Calculated properties

TiAlN2 in I41/amd, vacancy-mediated Be diffusion, ordered-alloy cell, substitutional defect at N as a complex with a N monovacancy by RPBE on r2SCAN geometries (remark: the same calculation in r2SCAN missed its lab check; diffusion in real samples may be far faster) => Q with thermal equilibrium vacancies (relative to N2) 4.56 eV
TaN in P-62m, Sn migration by the vacancy mechanism, on Ta's site, paired with a vacancy of Ta, rich limits set by the pure elements or spontaneous vacancies, ignoring other compounds by RPBE on r2SCAN geometries (remark: the same calculation in r2SCAN missed its lab check; may not be converged with the cell's size; diffusion in real samples may be far faster) => diffusion activation energy at the equilibrium vacancy concentration under Ta-rich conditions 6.73 eV, diffusion activation energy at the equilibrium vacancy concentration under N-rich conditions 4.76 eV
moly disilicide in I4/mmm, vacancy-mediated Mg diffusion, Si-substitutional, in a pair with V_Si, rich limits at Δμi = 0 or zero vacancy formation energy, whichever is reached first, without other compounds by r2SCAN (remark: this method missed its lab check; may not be converged with the cell's size; diffusion in real samples may be far faster) => diffusion activation energy at the equilibrium vacancy concentration under Mo-rich conditions 2.71 eV, diffusion activation energy at the equilibrium vacancy concentration under Si-rich conditions 3.42 eV
zirconium disilicide in Cmcm, vacancy-mediated Mo diffusion, substitutional on the Zr site, bound to V_Zr, lattice parameters c < a < b, chemical-potential bounds set by elemental phases or spontaneous vacancies, no competing compounds by RPBE on r2SCAN geometries (remark: the same calculation in r2SCAN missed its lab check; an upper bound; diffusion in real samples may be far faster) => diffusion activation energy at the equilibrium vacancy concentration under Zr-rich conditions 7.13 eV, diffusion activation energy at the equilibrium vacancy concentration under Si-rich conditions 5.47 eV
nickel disilicide in Fm-3m, vacancy-mediated Rh diffusion, Ni-substitutional, in a pair with V_Ni, rich limits at Δμi = 0 or zero vacancy formation energy, whichever is reached first, without other compounds by PBEsol on r2SCAN geometries (remark: the same calculation in r2SCAN missed its lab check; an upper bound; diffusion in real samples may be far faster) => diffusion activation energy at the equilibrium vacancy concentration under Ni-rich conditions 6.20 eV, diffusion activation energy at the equilibrium vacancy concentration under Si-rich conditions 4.84 eV
titanium disilicide in Cmcm, vacancy-mediated Pt diffusion, on the Si site, paired with a V_Si, axes a < c < b, rich limits from the pure elements or spontaneous vacancy formation, competing phases ignored by PBEsol on r2SCAN geometries (remark: the same calculation in r2SCAN missed its lab check; diffusion in real samples may be far faster) => diffusion activation energy at the equilibrium vacancy concentration under Ti-rich conditions 1.65 eV, diffusion activation energy at the equilibrium vacancy concentration under Si-rich conditions 2.66 eV
Ni2Al3 in P-3m1, vacancy-mediated Pt diffusion, Ni-substitutional, in a pair with V_Ni, rich limits at Δμi = 0 or zero vacancy formation energy, whichever is reached first, without other compounds by r2SCAN (remark: this method missed its lab check; diffusion in real samples may be far faster) => diffusion activation energy at the equilibrium vacancy concentration under Ni-rich conditions 4.84 eV, diffusion activation energy at the equilibrium vacancy concentration under Al-rich conditions 3.24 eV
rhodium monosilicide in Pnma, vacancy-mediated Co diffusion, Rh sublattice, paired with V_Rh, lattice parameters b < a < c, rich limits at the elemental references or the onset of spontaneous vacancy formation, other compounds not considered by PBEsol on r2SCAN geometries (remark: the same calculation in r2SCAN missed its lab check; an upper bound; diffusion in real samples may be far faster) => diffusion activation energy at the equilibrium vacancy concentration under Rh-rich conditions 5.81 eV, diffusion activation energy at the equilibrium vacancy concentration under Si-rich conditions 4.04 eV
Au in Fm-3m, Ir migration by the vacancy mechanism, on Au's site, paired with a vacancy of Au by r2SCAN (remark: this method missed its lab check on differences between solutes) => Q with thermal equilibrium vacancies 1.91 eV, Q at fixed vacancy concentration 1.48 eV
NbSi2 in P6222, Ni migration by the vacancy mechanism, on Si's site, paired with a vacancy of Si, rich limits set by the pure elements or spontaneous vacancies, ignoring other compounds by PBEsol on r2SCAN geometries (remark: the same calculation in r2SCAN missed its lab check; diffusion in real samples may be far faster) => diffusion activation energy at the equilibrium vacancy concentration under Nb-rich conditions 2.63 eV, diffusion activation energy at the equilibrium vacancy concentration under Si-rich conditions 3.62 eV
nickel monoaluminide in Pm-3m, vacancy-mediated Y diffusion, Y on an Ni site next to an Ni vacancy, the lowest-energy complex having Y shifted to Al's site, μ limits set by elemental references or spontaneous vacancies, other phases excluded by PBEsol on r2SCAN geometries (remark: the same calculation in r2SCAN missed its lab check; may not be converged with the cell's size; an upper bound; diffusion in real samples may be far faster) => diffusion activation energy at the equilibrium vacancy concentration under Ni-rich conditions 3.26 eV, diffusion activation energy at the equilibrium vacancy concentration under Al-rich conditions 2.14 eV
trinickel silicide in Pm-3m, vacancy-mediated Mn diffusion, Ni-substitutional, in a pair with V_Ni, rich limits at Δμi = 0 or zero vacancy formation energy, whichever is reached first, without other compounds by r2SCAN (remark: this method missed its lab check; an upper bound; diffusion in real samples may be far faster) => diffusion activation energy at the equilibrium vacancy concentration under Ni-rich conditions 2.66 eV, diffusion activation energy at the equilibrium vacancy concentration under Si-rich conditions 2.08 eV
ruthenium monosilicide in Pm-3m, vacancy-mediated vanadium diffusion, Ru-substitutional, in a pair with V_Ru, rich limits at Δμi = 0 or zero vacancy formation energy, whichever is reached first, without other compounds by RPBE on r2SCAN geometries (remark: the same calculation in r2SCAN missed its lab check; an upper bound; diffusion in real samples may be far faster) => diffusion activation energy at the equilibrium vacancy concentration under Ru-rich conditions 4.19 eV, diffusion activation energy at the equilibrium vacancy concentration under Si-rich conditions 3.72 eV
titanium in P63/mmc, vacancy-mediated Os diffusion, substituting for Ti, as a complex with a vacant Ti site by optB86b-vdW on r2SCAN geometries (remark: the same calculation in r2SCAN missed its lab check on differences between solutes; a lower path may be missing) => Q with thermal equilibrium vacancies 2.77 eV, Q at fixed vacancy concentration 0.59 eV
hafnium(IV) carbide in Fm-3m, vacancy-mediated Cd diffusion, C-substitutional, in a pair with V_C, rich limits at Δμi = 0 or zero vacancy formation energy, whichever is reached first, without other compounds by PBEsol on r2SCAN geometries (remark: the same calculation in r2SCAN missed its lab check; diffusion in real samples may be far faster) => diffusion activation energy at the equilibrium vacancy concentration under Hf-rich conditions 3.55 eV, diffusion activation energy at the equilibrium vacancy concentration under C-rich conditions 4.77 eV
MoC in P-6m2, Si migration by the vacancy mechanism, on C's site, paired with a vacancy of C, rich limits set by the pure elements or spontaneous vacancies, ignoring other compounds by RPBE on r2SCAN geometries (remark: the same calculation in r2SCAN missed its lab check; diffusion in real samples may be far faster) => diffusion activation energy at the equilibrium vacancy concentration under Mo-rich conditions 3.61 eV, diffusion activation energy at the equilibrium vacancy concentration under C-rich conditions 3.97 eV
vanadium(III) nitride in P-6m2, vacancy-mediated Ni diffusion, at a V lattice site with a paired V vacancy, rich limits bounded by the pure elements or by spontaneously forming vacancies, no competing compounds included by RPBE on r2SCAN geometries (remark: the same calculation in r2SCAN missed its lab check; diffusion in real samples may be far faster) => diffusion activation energy at the equilibrium vacancy concentration under V-rich conditions 5.79 eV, diffusion activation energy at the equilibrium vacancy concentration under N-rich conditions 3.85 eV
pentatitanium trisilicide in P63/mcm, vacancy-mediated Rh diffusion, Ti-substitutional, in a pair with V_Ti, rich limits at Δμi = 0 or zero vacancy formation energy, whichever is reached first, without other compounds by RPBE on r2SCAN geometries (remark: the same calculation in r2SCAN missed its lab check; diffusion in real samples may be far faster) => diffusion activation energy at the equilibrium vacancy concentration under Ti-rich conditions 4.99 eV, diffusion activation energy at the equilibrium vacancy concentration under Si-rich conditions 3.79 eV
CoSi2 in Fm-3m, Y migration by the vacancy mechanism, on Co's site, paired with a vacancy of Co, rich limits set by the pure elements or spontaneous vacancies, ignoring other compounds by PBEsol on r2SCAN geometries (remark: the same calculation in r2SCAN missed its lab check; diffusion in real samples may be far faster) => diffusion activation energy at the equilibrium vacancy concentration under Co-rich conditions 3.48 eV, diffusion activation energy at the equilibrium vacancy concentration under Si-rich conditions 1.74 eV
Mo3Si in Pm-3n, Mo migration by the vacancy mechanism, self-diffusion, rich limits set by the pure elements or spontaneous vacancies, ignoring other compounds by RPBE on r2SCAN geometries (remark: the same calculation in r2SCAN missed its lab check; an upper bound; diffusion in real samples may be far faster) => diffusion activation energy at the equilibrium vacancy concentration under Mo-rich conditions 5.00 eV, diffusion activation energy at the equilibrium vacancy concentration under Si-rich conditions 4.60 eV
rhodium aluminide in Pm-3m, vacancy-mediated Ge diffusion, Rh-substitutional, in a pair with V_Rh, rich limits at Δμi = 0 or zero vacancy formation energy, whichever is reached first, without other compounds by PBEsol on r2SCAN geometries (remark: the same calculation in r2SCAN missed its lab check; an upper bound; diffusion in real samples may be far faster) => diffusion activation energy at the equilibrium vacancy concentration under Rh-rich conditions 5.19 eV, diffusion activation energy at the equilibrium vacancy concentration under Al-rich conditions 3.26 eV
platinum dialuminide in Fm-3m, vacancy-mediated Mn diffusion, Al-substitutional, in a pair with V_Al, rich limits at Δμi = 0 or zero vacancy formation energy, whichever is reached first, without other compounds by r2SCAN (remark: this method missed its lab check; diffusion in real samples may be far faster) => diffusion activation energy at the equilibrium vacancy concentration under Pt-rich conditions 2.05 eV, diffusion activation energy at the equilibrium vacancy concentration under Al-rich conditions 3.50 eV
zirconium(III) nitride in Fm-3m, vacancy-mediated Sc diffusion, Zr-substitutional, in a pair with V_Zr, rich limits at Δμi = 0 or zero vacancy formation energy, whichever is reached first, without other compounds by r2SCAN (remark: this method missed its lab check; diffusion in real samples may be far faster) => diffusion activation energy at the equilibrium vacancy concentration under Zr-rich conditions 6.64 eV, diffusion activation energy at the equilibrium vacancy concentration under N-rich conditions 4.42 eV
MoN in Pnma, Nb migration by the vacancy mechanism, on Mo's site, paired with a vacancy of Mo, axes b < c < a, rich limits set by the pure elements or spontaneous vacancies, ignoring other compounds by r2SCAN (remark: this method missed its lab check; the perfect host can distort, which makes this less sure; diffusion in real samples may be far faster) => diffusion activation energy at the equilibrium vacancy concentration under Mo-rich conditions 3.69 eV, diffusion activation energy at the equilibrium vacancy concentration under N-rich conditions 2.67 eV
dititanium nitride in P42/mnm, vacancy-mediated Pd diffusion, Ti-substitutional, in a pair with V_Ti, rich limits at Δμi = 0 or zero vacancy formation energy, whichever is reached first, without other compounds by optB86b-vdW on r2SCAN geometries (remark: the same calculation in r2SCAN missed its lab check; diffusion in real samples may be far faster) => diffusion activation energy at the equilibrium vacancy concentration under Ti-rich conditions 5.61 eV, diffusion activation energy at the equilibrium vacancy concentration under N-rich conditions 3.43 eV
niobium(III) nitride in P-6m2, vacancy-mediated Sc diffusion, Nb-substitutional, in a pair with V_Nb, rich limits at Δμi = 0 or zero vacancy formation energy, whichever is reached first, without other compounds by optB86b-vdW on r2SCAN geometries (remark: the same calculation in r2SCAN missed its lab check; diffusion in real samples may be far faster) => diffusion activation energy at the equilibrium vacancy concentration under Nb-rich conditions 6.32 eV, diffusion activation energy at the equilibrium vacancy concentration under N-rich conditions 3.65 eV
Os in P63/mmc, Cd migration by the vacancy mechanism, on Os's site, paired with a vacancy of Os by optB86b-vdW on r2SCAN geometries (remark: the same calculation in r2SCAN missed its lab check on differences between solutes) => Q with thermal equilibrium vacancies 5.77 eV, Q at fixed vacancy concentration 2.46 eV
dinickel silicide in Pnma, vacancy-mediated Ag diffusion, Ni sublattice, paired with V_Ni, lattice parameters b < a < c, rich limits at the elemental references or the onset of spontaneous vacancy formation, other compounds not considered by PBEsol on r2SCAN geometries (remark: the same calculation in r2SCAN missed its lab check; diffusion in real samples may be far faster) => diffusion activation energy at the equilibrium vacancy concentration under Ni-rich conditions 2.34 eV, diffusion activation energy at the equilibrium vacancy concentration under Si-rich conditions 1.40 eV
gold dialuminide in Fm-3m, vacancy-mediated Zr diffusion, Al-substitutional, in a pair with V_Al, rich limits at Δμi = 0 or zero vacancy formation energy, whichever is reached first, without other compounds by RPBE on r2SCAN geometries (remark: the same calculation in r2SCAN missed its lab check; diffusion in real samples may be far faster) => diffusion activation energy at the equilibrium vacancy concentration under Au-rich conditions 1.41 eV, diffusion activation energy at the equilibrium vacancy concentration under Al-rich conditions 2.04 eV
Ti2CN in I41/amd, Zr migration by the vacancy mechanism, an ordered alloy, on Ti's site, paired with a vacancy of Ti by PBEsol on r2SCAN geometries (remark: the same calculation in r2SCAN missed its lab check; diffusion in real samples may be far faster) => activation energy of diffusion with equilibrium vacancies, referenced to bulk Ti 10.68 eV
divanadium nitride in P-31m, vacancy-mediated Ga diffusion, at a V lattice site with a paired V vacancy, rich limits bounded by the pure elements or by spontaneously forming vacancies, no competing compounds included by PBEsol on r2SCAN geometries (remark: the same calculation in r2SCAN missed its lab check; diffusion in real samples may be far faster) => diffusion activation energy at the equilibrium vacancy concentration under V-rich conditions 5.49 eV, diffusion activation energy at the equilibrium vacancy concentration under N-rich conditions 3.80 eV
niobium subnitride in P-31m, vacancy-mediated Os diffusion, Nb-substitutional, in a pair with V_Nb, rich limits at Δμi = 0 or zero vacancy formation energy, whichever is reached first, without other compounds by RPBE on r2SCAN geometries (remark: the same calculation in r2SCAN missed its lab check; diffusion in real samples may be far faster) => diffusion activation energy at the equilibrium vacancy concentration under Nb-rich conditions 5.09 eV, diffusion activation energy at the equilibrium vacancy concentration under N-rich conditions 3.87 eV